Computed values

Calculations on PbSCl (C2/m) with r2SCAN+rVV10 yield a mean Bader charge on lead atoms of 1.22 e, a mean Bader charge on sulfur atoms of -0.51 e and a mean Bader charge on chlorine atoms of -0.70 e.

With r2SCAN meta-GGA, we obtain for AuHfSc (P4mm) a mean atoms-in-molecules (AIM) basin volume for Sc of 12.0 Å3, a mean atoms-in-molecules (AIM) basin volume for Hf of 22.1 Å3 and a mean atoms-in-molecules (AIM) basin volume for Au of 27.3 Å3.

With r2SCAN meta-GGA, we obtain for BaMnN3 (Cmcm) an intraband plasma frequency of 1.00 eV, a root-mean-square Fermi velocity of 1.98 ×10⁵ m/s, a figure of merit ρ_0λ of 112 ×10⁻¹⁶ Ω m², a lowest free-carrier plasma energy of 0.31 eV, a maximum Drude plasma frequency of 1.54 eV and an electrical resistivity times electron mean free path (ρ·λ) for transport along the best axis of 51.0 ×10⁻¹⁶ Ω m².

With r2SCAN meta-GGA, we obtain for Zn2CuGd (Cmcm) an electric field gradient V_zz at Gd of 6.35 ×10²¹ V/m², an EFG asymmetry (Gd) of 0.87, a magnitude of the Gd quadrupole coupling constant of 195 MHz, a highest Gd NQR frequency of 109 MHz, an electric field gradient V_zz at Cu of 5.04 ×10²¹ V/m² and an EFG asymmetry (Cu) of 0.15.

With r2SCAN meta-GGA, we obtain for Pt3CrLa2As4 (P-4m2) a net magnetization of 0.00 μB per atom.

With r2SCAN meta-GGA, we obtain for Ni3Co3Cr2 (Pmmm) a spectral position of the reflectivity minimum of 430 nm and a dip reflectivity R_dip of 64 %.

Calculations on γ-Zn8Cu5 with r2SCAN meta-GGA yield a shortest Cu–Zn bond length of 2.50 Å.

With r2SCAN+rVV10, we obtain for AgY4Te3 (Cmmm) a mean Bader charge on silver atoms of -2.04 e, a mean Bader charge on yttrium atoms of 1.66 e and a mean Bader charge on tellurium atoms of -1.53 e.

Calculations on TaTlRb2Se4 (I-42m) with HSE06 hybrid DFT yield a theoretical smallest direct band-gap energy E_g,dir of 3.08 eV, a theoretical energy gap including spin-orbit interaction of 2.89 eV and a theoretical minimum direct band gap with spin-orbit coupling of 3.00 eV.

With r2SCAN meta-GGA, we obtain for RuAc2O6H (P2_1/c) an electric field gradient V_zz at Ac of 43.0 ×10²¹ V/m², an EFG asymmetry (Ac) of 0.67, an electric field gradient V_zz at Ru of -4.12 ×10²¹ V/m², an EFG asymmetry (Ru) of 0.18, a magnitude of the Ru quadrupole coupling constant of 45.9 MHz and a highest Ru NQR frequency of 13.7 MHz.

With r2SCAN meta-GGA, we obtain for CaNi4GeP2 (P4/mmm) a P 3p orbital occupancy per atom of 4.0 and an occupied P 3p band center relative to the Fermi level of -4.82 eV.

With r2SCAN+U+rVV10, we obtain for VFr2I6 (R-3m) a partial DOS of V 3d states at E_F per eV and V atom of 1.19 and a partial DOS of I 5p states at E_F per eV and I atom of 1.57.

Calculations on Y3NiZn3 (Imm2) with r2SCAN meta-GGA yield a shortest Ni–Zn bond length of 2.40 Å, a minimum Zn–Zn interatomic distance of 2.58 Å, a shortest Y–Ni bond length of 2.77 Å and a shortest Y–Zn bond length of 2.98 Å.

Calculations on Rh2NiTa (P4/mmm) with r2SCAN meta-GGA yield a ρλ product along the least favorable axis of 19.9 ×10⁻¹⁶ Ω m² and a current spin polarization of -26 %.

Calculations on Bi2AuBa (Cmcm) with r2SCAN+rVV10 yield a CIELAB lightness L* of 72, a CIELAB a* (+ red, − green) of 2, a CIELAB b* of 2 and a CIELAB chroma of 3.

Calculations on Ir4MgB4 (P4_2/n) with r2SCAN meta-GGA yield an electric field gradient V_zz at Mg of 4.10 ×10²¹ V/m², an EFG asymmetry (Mg) of 0.00, a magnitude of the Mg quadrupole coupling constant of 19.7 MHz, a highest Mg NQR frequency of 5.92 MHz, an electric field gradient V_zz at B of 1.62 ×10²¹ V/m² and an EFG asymmetry (B) of 0.52.

Calculations on TiAgB (P-3m1) with r2SCAN meta-GGA yield an elastic constant C11 of 310 GPa, an elastic constant C12 of 55.6 GPa, an elastic constant C13 of 79.5 GPa, an elastic constant C33 of 213 GPa, an elastic constant C44 of 53.5 GPa and an elastic constant C14 of -21.5 GPa.

Calculations on Zn5FeZr6 (Immm) with r2SCAN meta-GGA yield a fractional change in magnetic moment per fractional change in volume of 2.93 and a bulk modulus of 111 GPa.

Calculations on Zr3Hf2Sc3 (Immm) with r2SCAN meta-GGA yield a shortest Hf–Zr bond length of 3.16 Å, a shortest Sc–Hf bond length of 3.18 Å and a shortest Sc–Zr bond length of 3.20 Å.

Calculations on NiNbSe3 (P2_1/m) with r2SCAN+rVV10 yield a mean atomic volume of 21.4 Å³ per atom.

With r2SCAN meta-GGA, we obtain for GaYSrS4 (P2_1/m) a mean Bader charge on strontium atoms of 1.59 e, a mean Bader charge on yttrium atoms of 2.06 e, a mean Bader charge on gallium atoms of 1.28 e and a mean Bader charge on sulfur atoms of -1.23 e.

Calculations on Ga4Co3Fe (P4/mmm) with r2SCAN meta-GGA yield a mean atomic volume of 11.9 Å³ per atom.

Calculations on ZnPdYLa (Amm2) with r2SCAN meta-GGA yield a reflectance (λ = 450 nm) of 47 %, a reflectance (λ = 550 nm) of 47 %, a reflectance (λ = 633 nm) of 60 % and a reflectance (λ = 650 nm) of 61 %.

With r2SCAN meta-GGA, we obtain for In8Pd3Mg4 (P-4m2) an interband ε_2 at 0.5 eV of 170, an interband ε_2 at 0.75 eV of 90, an interband ε_2 at 1 eV of 59, an interband ε_2 at 1.25 eV of 41, an interband ε_2 at 1.5 eV of 28 and an interband ε_2 at 2 eV of 13.

With r2SCAN meta-GGA, we obtain for AlAg4 (I4/m) a mean Bader charge on silver atoms of -0.26 e and a mean Bader charge on aluminum atoms of 1.02 e.

Calculations on silver orthoperiodate (R-3c) with r2SCAN meta-GGA yield a band gap pressure coefficient of 3.9 meV/GPa, a theoretical dE_g/d ln V of -0.39 eV, a theoretical dE_g^dir/d ln V of -0.60 eV and a bulk modulus of 100 GPa.

With r2SCAN+rVV10, we obtain for C15H10ClNO (P-1) a magnitude of the N quadrupole coupling constant of 5.91 MHz, a highest N NQR frequency of 5.39 MHz, an electric field gradient V_zz at Cl of 34.5 ×10²¹ V/m², an EFG asymmetry (Cl) of 0.13, a magnitude of the Cl quadrupole coupling constant of 68.1 MHz and a highest Cl NQR frequency of 34.2 MHz.

With r2SCAN meta-GGA, we obtain for Cu6Ni6Ca (Immm) a bare Drude plasma energy of 3.99 eV, a smallest principal Drude plasma energy ħω_p of 3.35 eV, a lowest plasmon energy of 8.87 eV, a −ε_1/ε_2 at 633 nm of 0.36, an absorptance averaged over the solar spectrum in the opaque limit of 36 % and a visible transmittance T_vis at a film thickness of 10 nm of 26 %.

With r2SCAN shifted to the HSE06 gap+SOC, we obtain for bismuth telluroiodide (P6_3mc) a theoretical E_onset − E_g of 0.01 eV, a direct optical absorption onset E_onset at 10 μm⁻¹ of 1.34 eV, an absorption coefficient at 589 nm from direct transitions of 24 per μm and a theoretical maximum power conversion efficiency of a 0.5 μm thick solar cell from direct absorption of 16.6 %.

With HSE06 hybrid DFT, we obtain for Cr2In2F7 (Cmmm) a theoretical band gap of 0.00 eV.

Calculations on ZrMn3Rh4 (Im-3m) with r2SCAN meta-GGA (remark: metallic, and in good metals electrons carry most of the heat) yield a bulk-to-shear modulus ratio of 2.17, a longitudinal speed of sound of 5.58 km s⁻¹, a shear wave velocity of 2.98 km s⁻¹, a Debye sound velocity v_D of 3.33 km s⁻¹, a T_Debye of 403 K and a minimum lattice thermal conductivity κ_min of 1.1 W/m·K.

Calculations on Sr4GeS5 (I4) with r2SCAN+SOC yield a valence-band spin splitting Δ_v of 0.00 meV and a conduction-band spin splitting of 0.00 meV.